tetragonal MgLa<sub>2</sub>N<sub>2</sub> (I4/mmm) / r²SCAN / formation energy: -1.16 eV per atom